DFT results

Co3NiMn4 (Im-3m) by HSEsol -> computed band gap 0.00 eV
Zr2SiGeO8 (I-4m2) by DFT (LDA) -> computed band gap 4.75 eV
Pt-Au compound Pt5Au (P4/mmm), under 5 GPa by TM -> computed band gap 0.00 eV
AlPOS3 (P1) by DFT-HSE06 -> computed band gap 4.26 eV
SiGeO4 (P1), +0.5% biaxial strain in the (100) plane by DFT-HSE06 -> computed band gap 6.40 eV
AgCu5 (P4/mmm), -1.5% uniaxial strain along [110] by DFT (LDA) -> computed band gap 0.00 eV
yttrium scandium gallium nitride (Y3Sc2Ga2N7) (R-3m), keeping the Y3Sc2Al2N7 lattice by PBE0 -> computed band gap 2.04 eV
Hg2Be2SSe3 (P3m1) by evGW@r2SCAN -> computed band gap 0.87 eV